When YSc2In2N5 (C2/m) is calculated with PET-OMAD-S (machine-learned potential), the G_VRH is 103.1 GPa, the E_Hill is 259.5 GPa, the Poisson's ratio (Voigt–Reuss–Hill average) is 0.259, the aggregate compressional wave velocity VP is 7.011 km s⁻¹, the transverse acoustic velocity vT in polycrystalline form is 3.999 km s⁻¹ and the ΘD (elastic) is 572.8 K.
We ran PET-OMat-S (machine-learned potential) on As3 In5 P2 (I-4m2) and found that its G_VRH is 27.76 GPa, its E_Hill is 70.65 GPa, its elastic constant C11 is 95.03 GPa, its elastic constant C12 is 20.87 GPa, its elastic constant C13 is 39.71 GPa and its elastic constant C33 is 75.84 GPa.
When Ti5Ta (P-1) is calculated with EAM (force field), the G_VRH is 34.63 GPa, the E_Hill is 94.73 GPa, the Poisson's ratio (Voigt–Reuss–Hill average) is 0.368, the aggregate compressional wave velocity VP is 5.042 km s⁻¹, the transverse acoustic velocity vT in polycrystalline form is 2.306 km s⁻¹ and the ΘD (elastic) is 296.0 K.
We ran MACE-MPA-0 (machine-learned potential) on Cd1 Mg2 O5 Zn2 (I-4m2) and found that its G_VRH is 35.45 GPa, its E_Hill is 95.90 GPa, its elastic constant C11 is 176.4 GPa, its elastic constant C12 is 56.73 GPa, its elastic constant C13 is 96.28 GPa and its elastic constant C33 is 126.2 GPa.
When SrIn5Pd2 (Immm) is calculated with SevenNet-0 (machine-learned potential), the G_VRH is 9.98 GPa, the E_Hill is 28.06 GPa, the max. Γ phonon freq. (computed cell) is 177.6 1/cm, the Poisson's ratio (Voigt–Reuss–Hill average) is 0.406, the aggregate compressional wave velocity VP is 2.920 km s⁻¹ and the transverse acoustic velocity vT in polycrystalline form is 1.162 km s⁻¹.
When Be2 Bi3 P1 Si2 (C2) is calculated with PET-OMat-S (machine-learned potential), the G_VRH is 33.82 GPa, the E_Hill is 84.20 GPa, the Poisson's ratio (Voigt–Reuss–Hill average) is 0.245, the aggregate compressional wave velocity VP is 4.034 km s⁻¹, the transverse acoustic velocity vT in polycrystalline form is 2.345 km s⁻¹ and the ΘD (elastic) is 265.9 K.
When magnesium tetraphosphide (P2_1/c) is calculated with DFT-PBEsol, the G_VRH is 37.32 GPa, the E_Hill is 93.37 GPa, the Poisson's ratio (Voigt–Reuss–Hill average) is 0.251, the aggregate compressional wave velocity VP is 6.634 km s⁻¹ and the transverse acoustic velocity vT in polycrystalline form is 3.825 km s⁻¹.
When As1 Ga3 In2 P4 (R3m) is calculated with GFN1-xTB (tight binding), the G_VRH is 28.74 GPa, the E_Hill is 75.51 GPa, the elastic constant C11 is 106.1 GPa, the elastic constant C12 is 47.11 GPa, the elastic constant C13 is 42.88 GPa and the elastic constant C33 is 132.4 GPa.